Simulation summary

When polar orthorhombic (Pca21) ZrO2 with Ga on 6.25% of the cation sites and compensating vacancies on 1.56% of the O sites ((111) film at +3% biaxial strain, one quasi-random Zr30Ga2O63 cell) is calculated with r²SCAN+rVV10 (remark: the polar phase is strongly distorted), the average dynamical charge of Ga, Born (transverse) is 3.50 e, the average dynamical charge of Zr, Born (transverse) is 5.32 e and the average dynamical charge of O, Born (transverse) is -2.64 e.

We ran rev-vdW-DF2 on cyclo[C(CH₂)CCHCHCH]* → cyclo[C(CH)CCHCHCH]* + H* on Si-terminated PtSi(011) (b < a < c) (remark: this method missed its lab check) and found that its intrinsic activation energy of the surface step, from the adsorbed reactant is 1.32 eV.

We ran r²SCAN+rVV10 on pyridine adsorbed on amorphous SiO2 with 4.1 OH per nm² (coverage 0.69 per nm², intact) (remark: one small patch, and a learned potential made the glass; the surface is metastable, as it has a lower form) and found that its net Bader charge of the adsorbate is 0.10 e and its vacuum energy level shift on adsorption is -0.08 eV.

We ran HSE06 (relaxed in HSE06) on V_O in a-In-Ga-Zn-O (In:Ga:Zn = 2:3:1) (S7 (174-atom structural model)) (remark: a learned potential made the glass; not checked against measurements; the RPA puts such levels lower in energy) and found that its E_C − ε(+2/0) with each charge state at its lowest-energy site is -0.21 eV.

We ran ωB97M-V//ωB97X-D3(BJ) on the gas-phase dissociation GeMe2Cl2⁻ → GeMe2Cl⁻ + Cl (remark: not checked against measurements) and found that its dissociation energy at 0 K is 2.88 eV.

When the reaction Rh* + 2 HCl(g) + PMe3(g) → RhCl2(PMe3)(g) + H2(g) at the added Rh atom (originally bonded to 3 Rh) on Rh(111) + adatom (1.55 nm^2 surface supercell) is calculated with r²SCAN+rVV10 (remark: not checked against measurements; r2SCAN+rVV10's magnetism here may be an artefact), the energy change of the overall reaction per etched atom is -1.62 eV.

When interstitial C at the coincidence interface of NiAl(110) with Si-terminated 3C-SiC(111) (most stable interstitial site, one solute atom per 1.16 nm², matched at 10:14 surface cells, rotated by 10.9°, SiC strained by 1.4% and -0.6%) is calculated with r²SCAN (remark: not checked against measurements; an idealized interface, with no sites tried inside the SiC), the solute segregation energy from a bulk interstitial position in NiAl (negative for binding) is -2.25 eV.

We ran r²SCAN+rVV10 on a single Mo adatom on the Ru_0.75Cu_0.25 top layer of Ru(0001) (remark: the program warned about an electronic state; the slab's magnetism may be an artefact; the added element's arrangement is assumed) and found that its minimum adatom–Ru distance in the ground-state adsorption geometry is 2.33 Å, its vertical distance above the outermost atom of the clean surface, at the minimum-energy site is 1.54 Å, its QTAIM (Bader) charge at the minimum-energy site is 0.50 e and its abs(m_s) of the adatom from Hirshfeld partitioning, lowest-energy adsorption site is 0.01 Bohr magnetons.

We ran r²SCAN+rVV10 on a single Mo atom adsorbed on W(110) with 1/4 of the top-layer W atoms replaced by Mo (remark: the added element's arrangement is assumed) and found that its minimum adatom–Mo distance at the TS of the lowest-barrier hop is 2.34 Å, its vertical distance above the clean surface's outermost atom at the saddle of the minimum-barrier hop is 1.84 Å, its net Bader charge at the saddle point of the lowest-energy hopping path is -0.03 e and its size of the adatom's Hirshfeld spin moment at the activated state of the easiest hop is 0.00 Bohr magnetons.

When one N2 molecule in hydrogenated amorphous carbon with 36 atomic percent hydrogen (simulated as C₉₆H₅₄) (at the bottleneck of one cell, 26-membered C ring, centered 1.4 Å from the nearest atom of the unperturbed glass, shortest contact N–H 1.69 Å) is calculated with r²SCAN+rVV10 (remark: the glass is a bond-switching model; for the intact gas, which may also react with the glass), the length of the diffusive jump over the energy barrier is 10.4 Å, the net displacement of the most displaced host atom in the barrier-crossing event is 0.0 Å, the ΔE‡ for that one hop from the shallower to the deeper site (coarser settings) is 2.58 eV and the single-jump E_a from the more stable side (coarser settings) is 2.58 eV.

When As on Mg's site in MgO in Fm-3m is calculated with r²SCAN, the number of singly occupied orbitals in the +3 charge state is 0.0, the number of singly occupied orbitals in the +1 charge state is 0.0, the number of singly occupied orbitals in the 0 charge state is 1, the number of singly occupied orbitals in the -1 charge state is 0.0, the number of singly occupied orbitals in the -2 charge state is 1 and the number of singly occupied orbitals in the -3 charge state is 0.0.

We ran RPBE//rev-vdW-DF2 on Si2H6 adsorbed on Si-terminated hexagonal MoSi2(10-11) (remark: the same calculation in rev-vdW-DF2 missed its lab check) and found that its adsorption energy E_ads (negative = bound) is 0.19 eV and its formation energy relative to SiH₄(g) and H₂(g) is 0.31 eV.

We ran binary-encounter-Bethe (BEB) theory on Hartree-Fock orbitals with an ωB97M-V threshold on gaseous GeF4(py) (name: tetrafluoro(pyridine)germanium) (remark: not checked against measurements) and found that its ionization rate constant K_iz for Maxwellian electrons at T_e = 2 eV is 1.2e-16 m³/s, its ionization rate constant K_iz for Maxwellian electrons at T_e = 3 eV is 1.3e-15 m³/s, its ionization rate constant K_iz for Maxwellian electrons at T_e = 5 eV is 1.1e-14 m³/s and its ionization rate constant K_iz for Maxwellian electrons at T_e = 10 eV is 7.8e-14 m³/s.

When Si in place of one Ru atom 4.2 Å below the Ru/Si-terminated CsCl-type RuSi(110) surface is calculated with r²SCAN+rVV10 on rescaled rev-vdW-DF2 geometries (remark: the same calculation in rev-vdW-DF2 missed its lab check on pure metals), the Si_Ru defect formation energy with chemical potentials from solid Si and solid Ru is 3.84 eV.

We ran GGA-PBEsol on a Sc-on-Si substitution in 3C-silicon carbide in F4̄3m, #216 (in the q = -1 charge state) (remark: from a small supercell, whose images affect the defect strongly) and found that its direction-independent on-site spring constant k of scandium is 20.0 eV/Å².

We ran r²SCAN+rVV10 on the etch step (*Si)3SiF + HF(g) + NH3(g) → (*Si)2SiF2 + *SiH + NH3(g) (HF breaking the Si-Si back bond, with NH3 as the proton's relay) on Si(111) with one H on each top Si atom (1.15 nm^2 surface supercell) and found that its ΔZPE of co-adsorption of both reactants, pre-reaction is 0.16 eV and its reaction ZPE change, ΔZPE_rxn (separated products minus separated reactants) is 0.03 eV.